First-principles data

| Formula | Space group | Theory | Remark | Result |
|---|---|---|---|---|
| TaRhPt3 | C2/c | r2SCAN | - | resistivity–mean free path product along the worst axis 16.6 ×10⁻¹⁶ Ω m² |
| Cs4CaCl6 (cesium calcium chloride) | R-3c, No. 167 | r²SCAN+rVV10 | - | magnitude of the Cl quadrupole coupling constant 4.09 MHz; highest pure quadrupole resonance frequency of chlorine 2.12 MHz |
| Cs7Fe2O8 | P21/c | r²SCAN+U | - | VBM offset between the two spin channels 0.69 eV; CBM offset between the two spin channels 1.30 eV |
| C9H7FO2S | P-1, No. 2 | r²SCAN+rVV10 | - | carbon 2p occupation number per atom 2.9; carbon 2p band centre (filled states only, valence band top at zero) -4.07 eV; hydrogen 1s occupation number per atom 0.7; hydrogen 1s band centre (filled states only, valence band top at zero) -5.65 eV; oxygen 2p occupation number per atom 4.8; oxygen 2p band centre (filled states only, valence band top at zero) -2.86 eV |
| Ba2MgPt2Sn3 | Cm | r2SCAN | - | volume-normalized absorption cross section of a small nanosphere in water (400–700 nm) 20 μm²/μm³; volume-normalized absorption cross section of a small nanosphere in water (700–1350 nm) 7.6 μm²/μm³ |
| BiAl(PO4)2 | C2/m, No. 12 | r2SCAN | - | electron density-of-states effective mass 4.9 mₑ; effective conduction band density of states (300 K) 2.7e+20 per cm³; spacing of the two lowest CBs 0.99 eV; effective hole mass 2.2 mₑ; hole density-of-states effective mass 5.3 mₑ; effective valence band density of states (300 K) 3.1e+20 per cm³ |
| CdAuO2 (cadmium gold oxide) | P-1, No. 2 | r²SCAN shifted to the HSE06 gap | - | theoretical onset–gap separation (E_onset − E_gap) 0.63 eV; direct absorption edge (α = 10 μm⁻¹) 3.32 eV; α at 589 nm (direct transitions only) 0.00 per μm; η_max of an ideal 0.5 μm thick solar cell (direct transitions only) 5.6 % |
| Mg(HSeO3)2·4H2O | C2/c, No. 15 | r²SCAN + SOC | - | spin splitting of the valence band 0.00 meV; α (VB spin splitting) 0.00 eV Å; SOC-induced conduction-band spin splitting 0.00 meV; conduction-band spin-splitting coefficient α 0.00 eV Å |
| Ra4NiRe2O12 | R-3m | r²SCAN+U | - | effective mass of electrons 2.20 mₑ |
| intermetallic Mg2Ga | Cmcm, No. 63 | r2SCAN | - | width of the hyperbolic region 0.00 eV; ⟨ε_2^inter⟩ (800–2500 nm) 66 |
| intermetallic CaAg2Sn2 | I4/mmm, No. 139 | r2SCAN | - | electronic density of states N(E_F) with SO coupling 0.34 per eV per atom |
| HfZrTiPd4As4 | Pm, No. 6 | r2SCAN | metallic, and in good metals electrons carry most of the heat | ratio of bulk modulus to shear modulus 2.53; longitudinal wave velocity 4.84 km s⁻¹; transverse acoustic velocity 2.46 km s⁻¹; v_m 2.76 km s⁻¹; Θ_D 315 K; minimum lattice thermal conductivity 0.80 W/m·K |
| CrSnO2 (chromium tin oxide) | R-3m, No. 166 | r²SCAN+U | - | cell volume per atom 13.3 Å³/atom |
| intermetallic SrPt3Sn2 | P6/mmm, No. 191 | r2SCAN | - | volume-normalized absorption cross section of a small nanosphere in water (400–700 nm) 24 μm²/μm³; volume-normalized absorption cross section of a small nanosphere in water (700–1350 nm) 6.3 μm²/μm³ |
| Rb3UCl7 | Cm | HSE06 | - | largest absolute integrated magnetization in any U atomic sphere 1.88 μB |
| MnTiO4 (manganese titanium oxide) | I-4m2, No. 119 | r²SCAN+U | - | Mn–O nearest-neighbor distance 1.88 Å; Ti–O nearest-neighbor distance 1.93 Å |